crystal, space group, theory, remark, result, lab value
LiTlBr2, P4/mmm, PET-OMAD-S (machine-learned potential), -, volume 25.6 Å³/atom, -
CoCdO₃, #62, DFT (PBE), -, volume 10.4 Å³/atom, -
ZrGeSiO₆, #3, r2SCAN meta-GGA, doubtful, hole mass (harmonic mean over directions) 2.627 m_e, -
hexagonal La2O3, P-3m1, PBEsol0, -, theoretical band gap 6.03 eV, band gap = 6.0 eV (approximate)